Computed values

Task: estimate the PBEsol result for B diffusion along the Σ = 5 symmetrical [001] tilt boundary on the (310) plane in body-centred cubic Mo (remark: the same calculation in r2SCAN missed its lab check).
Answer: segregation energy from the Mo lattice interior, most stable bulk site as reference (negative = stable segregation) -3.41 eV

Q: What does RPBE give for Re diffusion along the coincidence interface of Mo(001) with TiN(001) (8:9 coincidence cell, rotation angle 45°, TiN strained by -0.7% and -0.7%) (remark: the same calculation in r2SCAN missed its lab check; an idealized interface)?
A: The segregation energy from the Mo lattice interior, most stable bulk site as reference (negative = stable segregation) is -0.66 eV.

Task: estimate the RPBE result for O diffusion along the coincidence interface of Mo(110) with Si-terminated 3C-SiC(111) (6:5 coincidence cell, rotation angle 19.5°, SiC strained by 2.3% and 0.2%) (remark: the same calculation in r2SCAN missed its lab check; an idealized interface).
Answer: segregation energy from the Mo lattice interior, most stable bulk site as reference (negative = stable segregation) -2.12 eV